Computed values

Crystal	Symmetry	System	Method	Remark	Result
ThCr2Si2-type BaRh$_2$As$_2$	-	crystal structure from r2SCAN	r²SCAN + spin-orbit coupling	-	⟨v$_F$⟩ 4.84 ×10⁵ m/s
low quartz (SiO$_2$)	-	interstitial platinum atom (Pt$_{i}$), total magnetic moment 1 μB for q = -1 and 0 μB for q = -2, metastable configuration at q = -2	DD-r²SCAN	one charge is never the lowest (negative U); such values missed their lab check	free-to-bound emission linewidth at 0 K (hole capture in charge state -2) 0.54 eV
a-InGaZnO (In:Ga:Zn = 4:1:1)	-	In atom (bonded to 6 O; 2.84 Å from the defect) at interstitial H (charge -1; as a hydroxyl; nearest metals Zn at 2.5 Å, In at 2.8 Å, In at 2.8 Å, Ga at 3.0 Å and Ga at 3.1 Å)	r2SCAN	not checked against measurements; a learned potential made the glass; it may ionize in a larger cell; metals trap two of the electrons, and in HSE06 such forms are almost never as stable as charge +1; without the cell's charged background, about 0.2 eV higher per unit of positive charge; with the core hole its sign may differ	In 1s binding energy shift in the initial-state approximation, relative to the In mean in the pristine film 0.00 eV; In 1s binding energy shift without final-state effects, relative to the same atom in the absence of the defect 0.15 eV
zinc-blende AlAs	-	manganese dopant on an aluminum site (MnAl)	r²SCAN with HSE06 band edges	less sure for a partly filled d or f shell; this method missed its lab check	acceptor ionization energy (0/-) 0.71 eV; E$_c$ − ε(0/-) 1.38 eV
V_O in amorphous In-Ga-Zn-O (In:Ga:Zn = 3:1:1 at. ratio)	-	independent structural model 3 with 168 atoms	r²SCAN + transition-state theory	a learned potential made the glass; not checked against measurements	trap-limited defect diffusivity at 100 °C as log10(D in cm²/s), E$_F$ at the CBM, trapping in charge state 0 -19.0; trap-limited defect diffusivity at 200 °C as log10(D in cm²/s), E$_F$ at the CBM, trapping in charge state 0 -15.5; trap-limited defect diffusivity at 300 °C as log10(D in cm²/s), E$_F$ at the CBM, trapping in charge state 0 -13.3; trap-limited defect diffusivity at 400 °C as log10(D in cm²/s), E$_F$ at the CBM, trapping in charge state 0 -11.7
WF$_6$ + CH$_3$OH → W(CH$_3$O)F$_5$ + HF (gas-phase protonolysis)	-	-	transition-state theory with Eckart tunneling on ωB97M-V//ωB97X-D3(BJ)	this method missed its lab check on rates	log10(k$_∞$/cm³ molecule⁻¹ s⁻¹) at 100 °C -21.7; log10(k$_∞$/cm³ molecule⁻¹ s⁻¹) at 200 °C -20.0; log10(k$_∞$/cm³ molecule⁻¹ s⁻¹) at 300 °C -18.9; log10(k$_∞$/cm³ molecule⁻¹ s⁻¹) at 400 °C -18.1
HCN_ad → CH_ad + N_ad on Al-terminated γ-TiAl (110)	-	-	rev-vdW-DF2	not checked against measurements	Δ$_r$E for separately adsorbed species -1.24 eV
a-InGaZnO (In:Ga:Zn = 1:1:4)	-	O atom (neighbours Zn at 2.00 Å (which has 4 O), Zn at 2.07 Å (4 O), In at 2.09 Å (5 O), In at 2.19 Å (6 O); 3.06 Å from the defect) at an O vacancy (charge +1; the missing O was bonded to 1 In, 1 Ga and 1 Zn; nearest metals In at 1.9 Å, Zn at 2.2 Å, Ga at 2.8 Å, Zn at 3.1 Å and Zn at 3.3 Å)	HSE06 on r²SCAN geometries	a learned potential made the glass; it may ionize in a larger cell; this form is never the stable one in HSE06	integrated s spin density within the atom's PAW sphere 0.008 electrons; atomic p spin population (PAW sphere) 0.047 electrons
dissociative attachment of an electron to an isolated Nb(NH$_2$) molecule yielding NH$_2$⁻ and atomic Nb	-	-	B2GP-PLYP-D3(BJ)//ωB97X-D3(BJ)	not checked against measurements	minimum energy thermochemically required for the reaction at 0 K 3.27 eV
HfZrO$_4$	P2$_1$	chromium dopant on a zirconium site (CrZr), ordered alloy, under the most favorable growth conditions for the defect, Δμ_Cr = -4.49 eV and Δμ_Zr = -9.04 eV relative to the elemental phases	r²SCAN with HSE06 band edges	not checked against measurements	formation energy (charge +2, Fermi level at VBM) -0.95 eV; formation energy (charge +1, Fermi level at VBM) -0.04 eV; formation energy (charge 0, Fermi level at VBM) 1.39 eV; formation energy (charge -1, Fermi level at VBM) 3.42 eV; formation energy (charge -2, Fermi level at VBM) 7.86 eV; formation energy (charge -4, Fermi level at VBM) 18.97 eV
amorphous SiO2 with one OH group to six Si (modelled as Si36O75H6)	-	reaction Si-O + HCl → Si-Cl + H-O of one molecule with one Si-O bond, at the bond with the lowest transition state found	PBE0-D3(BJ) on r²SCAN+rVV10 geometries	barely checked against measurements; the glass is a bond-switching model; probably about 0.2 eV too low, to judge by coupled cluster on molecules; a higher saddle may lie on the way	transition-state energy above the molecule's lowest state beside the bond 1.11 eV
the gas-phase silylation SiH3Cl + SiH4 → Si2H6 + HCl	-	-	PBE0-D3(BJ)//ωB97X-D3(BJ)	not checked against measurements	298 K activation enthalpy for the singlet channel measured from the separated-reactant asymptote 214.9 kJ mol⁻¹